Calculated properties

Formula & Space group & System & Theory & Remark & Result & experiment \\
\hline
polar o-phase ZrO2 (Pca2_1) doped with Al on 6.25% of cation sites, with 1.56% of the O sites vacant for charge compensation and a further 1.56% vacant uncompensated & - & cell and ions relaxed to zero stress, single Zr30Al2O62 SQS cell & r2SCAN+rVV10 & - & mean Born dynamical charge of Al 3.38 e; mean Born dynamical charge of Zr 5.26 e; mean Born dynamical charge of O -2.65 e & - \\
non-crystalline In–Ga–Zn oxide with [In]:[Ga]:[Zn] = 3:1:2 & - & O atom (bonded to 2 In, 1 Ga and 1 Zn; 2.93 Å from the defect) at an O vacancy (charge 0; the missing O was bonded to 1 In, 1 Ga and 2 Zn; nearest metals In at 1.4 Å, Zn at 1.8 Å, Zn at 2.6 Å, Ga at 3.0 Å and Ga at 3.6 Å) & r²SCAN & not checked against measurements; a learned potential made the glass; with the core hole its sign may differ & initial-state ΔBE(O 1s) vs. the O mean in the defect-free film 0.25 eV; change in the atom's initial-state O 1s binding energy on introducing the defect 0.01 eV & - \\
a-In-Ga-O (cation ratio In:Ga = 1:1) & - & O atom (bonded to 2 In and 1 Ga; 3.63 Å from the defect) at an O vacancy (charge 0; the missing O was bonded to 2 In and 1 Ga; nearest metals Ga at 1.5 Å, In at 1.7 Å, In at 2.7 Å, Ga at 3.1 Å and Ga at 3.2 Å) & r²SCAN & not checked against measurements; a learned potential made the glass; with the core hole its sign may differ & initial-state ΔBE(O 1s) vs. the O mean in the defect-free film 0.27 eV; change in the atom's initial-state O 1s binding energy on introducing the defect 0.01 eV & - \\
Si3Ti5 & P63/mcm & (0001)-oriented surface, outer planes as cut: Ti2/Ti3Si3/Ti2/Ti3Si3 at depths of 0.0/1.3/2.6/3.8 Å & RPBE//rev-vdW-DF2 & not checked against measurements & vacuum work function 2.81 eV & Si3Ti5 (P63/mcm): work function = 3.71 eV \\
pristine Ru(0001) & - & C atom (bonded to 3 H and Si; one of 6 alike) of intact adsorbed SiMe3(NHSiMe3), at a coverage of 0.99/nm² & RPBE ΔSCF on r2SCAN+rVV10 geometries & its lab check passed, but had no case like this; at best metastable, as a reacted form is lower; the hole is probably overscreened in this small cell; a charge-transfer final state, so the main line may lie higher & C 1s BE (vs. E_F, one-point calibration to experiment) 284.63 eV & - \\
reaction Ir(acac)(CO)2(g) + 3 O3(g) → Ir(s) + 7 CO(g) + 7/2 H2(g) + 3 O2(g) & - & acac: acetylacetonate & ωB97M-V with measured sublimation enthalpies & this method missed its lab check & reaction enthalpy at 298 K -6.62 eV & - \\
Ca-Zr co-doped wurtzite AlN with 16.7% Ca and 16.7% Zr on the cation sites & - & (0001) thin film under +3% biaxial strain, one quasirandom Al32Ca8Zr8N48 supercell, monodomain state & PBEsol & the same calculation in r2SCAN+rVV10 missed its lab check & d33,f along the film normal 18.90 pm/V & - \\
gaseous GeCl2(OH)2 & - & name: dichlorodihydroxygermane & binary-encounter-Bethe (BEB) theory on Hartree-Fock orbitals with an ωB97M-V threshold & not checked against measurements & maximum total ionisation cross section by electron impact 11.5 Å²; electron energy at the peak of the ionisation cross section 81 eV & - \\
a-In-Zn-O (cation ratio In:Zn = 1:1) & - & In atom (bonded to 5 O; to 6 O without the defect; 2.41 Å from the defect) at an O vacancy (charge +2; the missing O was bonded to 3 In and 2 Zn; nearest metals In at 2.0 Å, In at 2.4 Å, Zn at 2.5 Å, Zn at 2.7 Å and In at 2.7 Å) & LAK on r2SCAN geometries & such values missed their lab check, which had only other elements; a learned potential made the glass & C_Q (e²qQ/h) of ¹¹⁵In -292 MHz & - \\
amorphous Si3N4 surface with 4.3 NH2 nm⁻² and 4.3 NH nm⁻² & - & reaction [CHO2]* + Ru(EtCp)2 → EtCp* + [CHO2]Ru(EtCp) (Ru(EtCp)2 = bis(ethylcyclopentadienyl)ruthenium) at a full inhibitor layer of HCOOH (bound by HCOOH + NH2* → CHO2* + NH3; 4.3 per nm²), less one molecule per cell,, 1.16 nm² of surface per supercell & rev-vdW-DF2//r2SCAN+rVV10 & not checked against measurements; its edge-sharing tetrahedra may be unusually reactive; one patch of a glass that a learned potential made; the slab has a lower form & ΔE_rxn (separated reactants → adsorbed products) 2.21 eV; energy of the separated products relative to the separated reactants 2.63 eV & - \\
isolated Mo atom on Rh(111) precovered with 1/4 monolayer of C & - & - & r2SCAN+rVV10 & this method missed its lab check on metal adatoms; the slab's magnetism may be an artefact; the added element's arrangement is assumed & adsorption energy relative to the free atom (negative = bound) -6.424 eV & - \\
substitutional fluorine impurity (F_O) in amorphous In-Ga-Zn-O of composition In:Ga:Zn = 4:2:3 & - & O site, first shell in the undefected cell: 2 Ga at 1.89, 1.92 Å + 2 In at 2.29, 2.30 Å & r²SCAN & a learned potential made the glass; not checked against measurements; one site in one model; in a larger cell the conduction band may take its electrons & charge-state transition level (+1/-1) under the CBM -1.22 eV & - \\
La_Hf–V_O at the head-to-tail 90° (011) DW in o-HfO2 (Pca21) & - & a twin that exchanges b and c, by the operation (a,c,b), charge +1, defect at (0.5, 0, 0.5) and (0.25, -0.25, 0.75) of the non-polar parent's cell, 3-fold O site, one defect per 74 Å² of wall, wall moving with oxygen staying in its cation tetrahedron & HSE06 on r2SCAN+rVV10 geometries & not checked against measurements & pristine-wall migration barrier for the same area of wall 0.060 eV & - \\
gaseous Zr(SH)2⁺ & - & doublet, cation of: bis(sulfanyl)zirconium & ωB97X-D3(BJ) & - & ZPVE 0.469 eV; lowest harmonic vibrational frequency 105 cm^-1; highest normal-mode frequency (harmonic) 2666 cm^-1 & - \\
gaseous Ga2(C8H18As)2(Et)4 (C8H18As has SMILES CC(C)(C)[As-]C(C)(C)C) & - & from the crystal with space group P2/c, 2 formula units per primitive cell, hypothetical packing copied from the In analogue & rev-vdW-DF2 & - & dipole moment magnitude 0.15 D; lowest harmonic vibrational frequency 33 cm^-1; mean Ga-C bond length 2.015 Å; mean Ga-As bond length 2.571 Å & - \\
adsorbed AlH2F on Al-terminated RuAl(100) & - & - & r2SCAN+rVV10//rev-vdW-DF2 & the same calculation in rev-vdW-DF2 missed its lab check on binding energies & harmonic ΔG_ads at 200 °C, 10 Pa -1.32 eV; harmonic ΔG_ads at 300 °C, 10 Pa -1.05 eV; harmonic ΔG_ads at 400 °C, 10 Pa -0.79 eV & - \\
rutile TiO2 with 1 Al for Ti and 1 V for Ti in 8 formula units & - & lowest arrangement found, stress-free, space group P1, the ideal rutile cell's axes a ≤ b & PBEsol on r2SCAN+rVV10 geometries & not checked against measurements & mean Ti Born charge Z* parallel to a 5.66 e; average Ti Born charge Z* parallel to b 5.62 e; average c-axis Born charge of titanium 6.92 e; mean V Born charge Z* parallel to a 5.34 e; average V Born charge Z* parallel to b 6.37 e; average c-axis Born charge of vanadium 6.12 e & - \\
amorphous In-Ga-Zn oxide (In:Ga:Zn = 10:1:1) & - & O atom (neighbours In at 2.07 Å (which has 5 O), In at 2.10 Å (6 O), In at 2.13 Å (6 O); 2.88 Å from the defect) at an O vacancy (charge 0; the missing O was bonded to 3 In; nearest metals In at 1.9 Å, In at 2.0 Å, In at 2.3 Å, In at 3.5 Å and In at 3.8 Å) & r2SCAN with a full core hole & such values missed their lab check; a learned potential made the glass; it may ionize in a larger cell & O K-edge absorption onset shift relative to the same atom without the defect -0.55 eV; centre-of-gravity shift of the O K-edge absorption spectrum with respect to the same atom in the defect-free cell 0.06 eV & - \\
amorphous TiO2 with 4.1 OH per nm² & - & ethanol adsorbed, 1.46 nm² cell & ωB97M-V//r2SCAN+rVV10 & not checked against measurements; one patch of a glass that a learned potential made & energy of molecular adsorption, with negative values meaning bound -1.20 eV & - \\
monolayer α-In2Se3 & - & ε_biaxial = -2%, homogeneous +P to −P switching, clamped cell & r²SCAN & not checked against measurements & switching barrier 35.71 meV per 5-atom cell & - \\
single O2 molecule in an interstitial position in amorphous 2:1 In-Ga oxide & - & E_F = E_CBM, with respect to O2(g) & HSE06 & a learned potential made the glass; not checked against measurements, and a related check on crystals missed; without dispersion & site-to-site standard deviation of the formation energy E_f in the 0 charge state (sites beside voids) 0.62 eV; site-to-site standard deviation of the formation energy E_f in the -1 charge state (sites beside voids) 0.46 eV; site-to-site standard deviation of the formation energy E_f in the -2 charge state (sites beside voids) 0.63 eV & - \\
gaseous SiCl3(dmp) & - & name: trichloro(3-dimethylaminopropyl)silane & ωB97X-D3(BJ) & - & C-Si-N bond angle 72 degrees; smallest Cl–Si–Cl valence angle 103 degrees; widest Cl–Si–Cl angle 111 degrees; θ_min(Cl–Si–N) 76 degrees; largest chlorine–silicon–nitrogen bond angle 176 degrees & - \\
As–W pair (neutral atoms, isolated) & - & lowest potential curve found, separated-atom asymptote set to zero & scalar-relativistic Hartree-Fock & not checked against measurements; lacks spin-orbit coupling, which matters here & V(r = 1 Å) 192.5 eV; V(r = 1.1 Å) 124.6 eV; V(r = 1.2 Å) 81.93 eV; V(r = 1.3 Å) 53.62 eV; V(r = 1.4 Å) 35.31 eV; V(r = 1.5 Å) 22.96 eV & - \\
dimerized Si(100) slab (2×1 reconstruction, one terminal H per dimer atom) & - & band of the C-H stretch of CH bonded to two C and Ru (5 modes per cell) at the reacting site after the step Si-H* + RuCp2 → Si-Ru(C5H5)* + CpH, computational cell 1.2 nm² in area & PBEsol & the product may have lower forms & intensity-weighted average harmonic wavenumber 3148 cm^-1 & - \\